With AM05, we obtain for Ga2MgSc2 in P4/mbm (ε_biax = +1.5% in the (001) plane) a mean density of states in a window of roughly ±0.2 eV centred on EF of 0.749 states/eV per atom. Calculations on a sheet of SnPtTe4 (+1.2% biaxial strain in its plane) with RPBE (remark: doubtful: the gap is so narrow that the bands may be crossed or inverted) yield a calculated energy band gap of 0.14 eV. With r2SCAN, we obtain for Cu3Au-type Ir3Ta a mean density of states in a window of roughly ±0.2 eV centred on EF of 0.312 states/eV per atom and a ⟨vF⟩ of 6.629 10⁵ m/s. With SevenNet-0 (machine-learned potential), we obtain for LaSe6Ti2Y in Fm-3m (remark: without LO-TO splitting) a highest-frequency Γ mode without LO–TO splitting of 263 1/cm. With PBE+D3(BJ), we obtain for SSe3W2 in P-3m1 (ordered, space group P-3m1, 5% unlike pairs) an E_rel (reference: P-3m1 ordering, 20% unlike pairs) of 0.141 meV per atom. With PBE, we obtain for HfTaNb2N4 in P3m1 (P3m1 order with 10% unlike pairs) a volume per atom of 11.0 Å3/atom. With PBE, we obtain for BrClH4MnO2 in Cm (under uniaxial strain of +1% in the [010] direction) a volume per atom of 15.3 Å3/atom. Calculations on zinc-blende BiIn with WC yield a VRH shear modulus G of 13.99 GPa, a Hill Young's modulus EH of 37.20 GPa and a relative total energy (P4/nmm phase taken as zero) of 67.75 meV per atom.